Simulation summary

LAK ΔSCF on r2SCAN geometries run on amorphous gallium zinc oxide with an atomic Ga:Zn ratio of 1:5, Zn atom (neighbours O at 1.87, 1.94 and 1.95 Å; nearest metal Zn at 2.79 Å; 2.41 Å from the defect) at an O vacancy (charge +2; the missing O was bonded to 4 Zn; nearest metals Zn at 2.1 Å, Zn at 2.4 Å, Zn at 2.5 Å, Zn at 2.5 Å and Zn at 3.0 Å) (remark: not checked against measurements; a learned potential made the glass; without the cell's charged background, about 0.2 eV higher per unit of positive charge) finished: Zn 2p binding energy relative to the average for zinc in the defect-free film = 1.12 eV
HSE06 ΔSCF on r2SCAN geometries run on amorphous In-Ga-Zn oxide (In:Ga:Zn = 1:3:2), Zn atom (with a share of the trapped electrons; neighbours O at 1.93, 1.98 and 2.05 Å; nearest metal In at 2.56 Å; 2.19 Å from the defect) at an O vacancy holding one H (charge -1; as H on metal; the missing O was bonded to 2 In, 1 Ga and 1 Zn; nearest metals Ga at 2.1 Å, In at 2.2 Å, Zn at 2.2 Å, In at 2.4 Å and Zn at 3.2 Å) (remark: not checked against measurements; a learned potential made the glass; it may ionize in a larger cell; metals trap two of the electrons, and in HSE06 such forms are almost never as stable as charge +1; without the cell's charged background, about 0.2 eV higher per unit of positive charge) finished: Zn 2p binding energy relative to the average for zinc in the defect-free film = -0.70 eV
r2SCAN ΔSCF run on amorphous indium zinc oxide with an atomic In:Zn ratio of 1:2, Zn atom (neighbours O at 1.95, 1.95 and 2.01 Å; H at 1.60 Å; nearest metal Zn at 2.67 Å; 1.6 Å from the defect) at an O vacancy holding one H (charge -1; as H on metal; the missing O was bonded to 4 Zn; nearest metals Zn at 1.7 Å, Zn at 1.7 Å, Zn at 1.9 Å, Zn at 2.3 Å and Zn at 3.2 Å) (remark: not checked against measurements; a learned potential made the glass; it may ionize in a larger cell; metals trap two of the electrons, and in HSE06 such forms are almost never as stable as charge +1; without the cell's charged background, about 0.2 eV higher per unit of positive charge) finished: Zn 2p binding energy relative to the average for zinc in the defect-free film = 0.33 eV
r2SCAN ΔSCF run on amorphous indium zinc oxide with an atomic In:Zn ratio of 1:5, Zn atom (neighbours O at 1.92, 2.01 and 2.03 Å; H at 1.66 Å; nearest metal Zn at 2.94 Å; 1.66 Å from the defect) at interstitial H (charge -1; as H on metal; nearest metals Zn at 1.7 Å, Zn at 1.8 Å, Zn at 2.2 Å, Zn at 2.7 Å and Zn at 2.7 Å) (remark: not checked against measurements; a learned potential made the glass; usually not the lowest form at this charge; without the cell's charged background, about 0.2 eV higher per unit of positive charge) finished: Zn 2p binding energy relative to the average for zinc in the defect-free film = 0.04 eV
LAK ΔSCF on r2SCAN geometries run on amorphous In-Ga-Zn oxide (In:Ga:Zn = 3:1:1), Zn atom (neighbours O at 1.95, 1.97, 2.03 and 2.07 Å; nearest metal In at 3.10 Å), defect-free, quenched sample 5 (remark: not checked against measurements; a learned potential made the glass) finished: Zn 2p binding energy relative to the average for zinc in the defect-free film = 0.13 eV
r2SCAN ΔSCF run on amorphous oxide with a metal composition of In:Ga:Zn = 1:1:2, Zn atom (neighbours O at 1.94, 1.97 and 2.06 Å; H at 1.85 Å; nearest metal In at 2.97 Å; 1.85 Å from the defect) at an O vacancy holding one H (charge -1; as H on metal; the missing O was bonded to 2 In and 2 Zn; nearest metals Zn at 1.7 Å, Zn at 2.0 Å, In at 2.1 Å, In at 2.1 Å and In at 3.1 Å) (remark: not checked against measurements; a learned potential made the glass; it may ionize in a larger cell; metals trap two of the electrons, and in HSE06 such forms are almost never as stable as charge +1; without the cell's charged background, about 0.2 eV higher per unit of positive charge) finished: Zn 2p binding energy relative to the average for zinc in the defect-free film = 0.59 eV
r2SCAN ΔSCF run on amorphous indium zinc oxide with an atomic In:Zn ratio of 1:3, Zn atom (with a share of the trapped electrons; neighbours O at 1.96 and 1.98 Å; nearest metal Zn at 2.53 Å; 1.5 Å from the defect) at an O vacancy (charge 0; the missing O was bonded to 4 Zn; nearest metals Zn at 1.2 Å, Zn at 1.5 Å, Zn at 2.6 Å, Zn at 3.0 Å and Zn at 3.0 Å) (remark: not checked against measurements; a learned potential made the glass; it may ionize in a larger cell; includes a lasting rearrangement of the glass) finished: Zn 2p binding energy relative to the average for zinc in the defect-free film = 0.10 eV
HSE06 ΔSCF on r2SCAN geometries run on amorphous InGaZnO₄ (a-InGaZnO₄), metal with a share of the trapped electrons at an O vacancy holding one H (charge -1; with two electrons trapped on metals) (remark: not checked against measurements; a learned potential made the glass; without the cell's charged background, about 0.2 eV higher per unit of positive charge; some sites may ionize in a larger cell; some sites include a lasting rearrangement of the glass; most sites are probably less stable than at charge +1) finished: average Zn 2p chemical shift at 27 zinc sites from the mean zinc binding energy in the defect-free film = -0.13 eV, Zn 2p XPS binding-energy shift from the element's average in the defect-free film (lowest of 27 sites occupied by Zn) = -0.58 eV, Zn 2p core-level binding energy shift relative to the Zn average in the defect-free film (maximum over 27 sites where the atom is Zn) = 0.47 eV, Zn 2p core-level binding energy shift relative to the Zn average in the defect-free film, averaged over the 5 sites bonded to 2 O and 1 H = 0.16 eV, avg. ΔBE(Zn 2p) (15 sites bonded to 3 O, vs. mean Zn BE of the defect-free film) = -0.20 eV, avg. ΔBE(Zn 2p) (5 sites bonded to 4 O, vs. mean Zn BE of the defect-free film) = -0.36 eV
HSE06 ΔSCF on r2SCAN geometries run on amorphous In-Ga-Zn oxide (In:Ga:Zn = 2:1:3), Zn atom (with a share of the trapped electrons; neighbours O at 2.01, 2.04 and 2.14 Å; nearest metal In at 2.67 Å; 4.14 Å from the defect) at an O vacancy holding one H (charge -1; as H on metal; the missing O was bonded to 3 In; nearest metals In at 2.1 Å, In at 2.6 Å, In at 2.6 Å, Ga at 2.6 Å and Ga at 3.1 Å) (remark: not checked against measurements; a learned potential made the glass; the structure isn't a minimum in HSE06; it may ionize in a larger cell; metals trap two of the electrons, and in HSE06 such forms are almost never as stable as charge +1; without the cell's charged background, about 0.2 eV higher per unit of positive charge) finished: Zn 2p binding energy relative to the average for zinc in the defect-free film = -0.44 eV
LAK ΔSCF on r2SCAN geometries run on amorphous In-Ga-Zn oxide (In:Ga:Zn = 1:2:1), nearest metal to an H on metal at an O vacancy holding two H (charge 0) (remark: not checked against measurements; a learned potential made the glass; some sites include a lasting rearrangement of the glass) finished: average Zn 2p chemical shift at 4 zinc sites from the mean zinc binding energy in the defect-free film = 0.11 eV, Zn 2p XPS binding-energy shift from the element's average in the defect-free film (lowest of 4 sites occupied by Zn) = -0.44 eV, Zn 2p core-level binding energy shift relative to the Zn average in the defect-free film (maximum over 4 sites where the atom is Zn) = 0.50 eV, 1σ spread of the Zn 2p core-level binding-energy shift over 4 sites where that atom is Zn = 0.46 eV
r2SCAN ΔSCF run on zinc-blende ZnS [F-43m], Sn on Zn's site, charge 0, atom: Zn with 4 S at 2.33 to 2.34 Å, 4.1 Å from the defect (remark: such values missed their lab check, which had only other elements) finished: Zn 2p core-level shift relative to the perfect crystal = 0.05 eV, Zn 2p BE shift due to initial-state effects, relative to the perfect lattice = 0.06 eV, ΔEB(Zn 2p) due to final-state effects (vs. the pristine host) = -0.01 eV
HSE06 ΔSCF on r2SCAN geometries run on zinc-blende ZnSe [F-43m], N on Se's site next to interstitial H, charge 0, atom: Zn with 1 N at 1.99 Å and 3 Se at 2.48 to 2.54 Å, 2.0 Å from the defect (remark: such values missed their lab check, which had only other elements) finished: Zn 2p core-level shift relative to the perfect crystal = -0.28 eV